First-principles data

| compound | space group | case | theory | remark | result | experiment |
|---|---|---|---|---|---|---|
| TiZrBa$_{2}$O$_{6}$ | Fm-3m | neutral Ba vacancy, 40-atom supercell, elemental reference states | SevenNet-l3i5 (machine-learned potential) | - | formation energy 7.9 eV | - |
| HfTiGe2Si2 | F222 | - | PBE | - | density of states within about 0.2 eV of the Fermi level 0.359 states/eV per atom | - |
| Cs2TeBrCl5 | I4mm | - | PBEsol | - | mean electronic relative permittivity 3.521; long-wavelength refractive index (mean over directions) 1.876; birefringence (extraordinary less ordinary index) 0.047 | - |
| Mg3SiGe2N6 | P31m | - | PBEsol | - | density 3.946 g/cm³; mean distance to the nearest neighbour 1.821 Å; lattice constant a 5.486 Å; lattice constant c 5.332 Å; mean distance from Si to its nearest neighbour 1.649 Å | - |
| pyrite-type nickel diarsenide | Pa-3 | - | PBEsol | - | Poisson's ratio (Hill average) 0.291; longitudinal speed of sound in a polycrystal 5.454 km/s; transverse speed of sound in a polycrystal 2.963 km/s; elastic Debye temperature 394.8 K | - |
| Ga$_{8}$Te$_{3}$SeS$_{4}$ | - | freestanding sheet | PBEsol | - | formation energy -0.5 eV per atom | - |
| CdMgSSe | P3m1 | Al substitutional on Mg, 1-in-9 replacement | PBEsol | doubtful | substitution energy 1.7 eV | - |
| In3P2Sb | P3m1 | Sn substituting for Sb, 1 in 4 | r2SCANh | doubtful | net spin moment of the cell 0.000 μB; largest spin moment on one atom 0.002 μB | - |
| SnSiO$_{4}$ | P2$_{1}$/c | - | SCAN | - | mean electron effective mass 0.31 electron masses | - |
| Cu2Zn | I4/mmm | - | WC | - | density of states within about 0.2 eV of the Fermi level 0.297 states/eV per atom | - |
| In$_{4}$P$_{3}$As | R3m | neutral P vacancy (site 1 of 3), 32 atoms/cell | PBE | - | mean outward shift of the defect site's first shell of neighbours -0.147 Å; largest shift of a host atom 0.575 Å | - |
| GaAlAsBi | R3m | Pb substitutional on Ga, 1-in-7 replacement | PBEsol | - | substitution energy 1.3 eV | - |
| Bi$_{3}$SbTe$_{6}$ | Cm | freestanding sheet, 2 ML | HSE06@PBE | doubtful | electron affinity 4.2 eV | - |
| CsCl-type rhodium aluminide | - | - | LDA | - | density of states within about 0.4 eV of the Fermi level 0.335 states/eV per atom | - |
| Ti$_{6}$HfN$_{7}$ | P-1 | neutral Hf-on-Ti antisite defect (site 2 of 3), 28 atoms/cell | PBE | - | mean outward shift of the defect site's first shell of neighbours 0.036 Å; largest shift of a host atom 0.047 Å | - |
| Ga$_{2}$PAs(11-20) surface | P3m1 | 5.9 Å thick film | HSE06@PBE | - | computed band gap 1.5 eV | bulk GaP0.5As0.5 (alloy, F-43m): band gap 2.05 eV |
| copper | - | - | optB88-vdW | - | density of states within about 0.4 eV of the Fermi level 0.277 states/eV per atom | - |
| Mg$_{4}$Ge$_{2}$SnSiN$_{8}$ | P1 | - | PET-MAD-S 1.6 (machine-learned potential) | - | shear modulus (Hill average) 88.06 GPa; Young's modulus (Hill average) 221.5 GPa; highest zone-centre vibration of the computed cell 825.4 cm⁻¹; energy of mixing from Mg2GeSiN4 and Mg2GeSnN4 in the Pc structure 18.95 meV/atom | - |
| Cu$_{2}$Mn(0001) surface | P-3m1 | 12.5 Å thick film | LDA | doubtful | surface energy 2.1 J/m² | - |
| Cd$_{2}$SeTe | R3m | -1.2% biaxial strain in the (0001) plane ({111} of the parent cubic lattice) | PBE | - | lattice constant a 4.479 Å; lattice constant c 22.41 Å | - |
| CuPt-ordered GaAlAs$_{2}$(11-20) surface | - | 12.2 Å thick film | PET-OMat-S (machine-learned potential) | - | surface energy 0.6 J/m² | - |
| Al$_{2}$GaIn$_{2}$AsSb$_{4}$ | C2 | - | PET-OMAD-S (machine-learned potential) | - | bulk modulus 49 GPa | - |
| monoclinic cobalt monogermanide(100) surface | - | 5.8 Å thick film | optB86b-vdW | - | density of states within about 0.2 eV of the Fermi level 0.885 states/eV per atom | - |
| MgAgSb | I-4m2 | neutral Ag-on-Mg antisite, under +1.2% of biaxial strain in the (001) plane, 24-atom cell | TPSS | - | density of states within about 0.4 eV of the Fermi level 0.187 states/eV per atom | - |
| yttrium niobate(100) surface | P2$_{1}$ | 15.6 Å thick film | PBE | - | surface energy 0.8 J/m² | - |
| In2AlN3 | Cmc21 | (100) surface, 15.3 Å film | PW91 | - | electron affinity 4.2 eV | - |
| PtSnS$_{4}$ | C2/m | freestanding sheet, 3 ML | rSCAN | - | electron affinity 5.2 eV | - |
| InTi(110) surface | P4/mmm | 10.5 Å thick film | PBE+rVV10L | doubtful: it includes the strain energy of another functional's geometry | surface energy 1.4 J/m² | - |
| Co$_{4}$Mo$_{3}$W | P-6m2 | Pt substitutional on Co (next to 6 Co, 3 Mo and 3 W), doped with 6.25% platinum | PBEsol | doubtful | density of states within about 0.4 eV of the Fermi level 1.118 states/eV per atom; net spin moment of the cell 7.344 μB; largest spin moment on one atom 0.651 μB | - |
| dimanganese antimonide(100) surface | P4/nmm | 7.7 Å thick film | MACE-MPA-0 (machine-learned potential) | not the ground state | surface energy 1.0 J/m² | - |
| WTaGe$_{2}$Si$_{2}$ | - | (100)-oriented film, slab thickness of about 8 Å, indexed in the ordered cell, Ge atoms nearest the surface replaced with Pt | PBE | - | density of states within about 0.2 eV of the Fermi level 0.667 states/eV per atom | - |
| Sn$_{2}$S$_{3}$Se | Pmc2$_{1}$ | freestanding sheet, 2 ML | HSE06@PBE | - | computed band gap 1.6 eV | - |